Within DFT-LDA, 2D α-In2Se3-like AlGaSe2Te with the bottom-to-top atomic sequence Se-Al-Te-Ga-Se (reversed form, fourfold metal above, in the cell of the polar form with fourfold metal below) (remark: not checked against measurements; the polar form is unstable) is found to have an electrostatic potential difference (top vacuum minus bottom vacuum) of 1.305 V.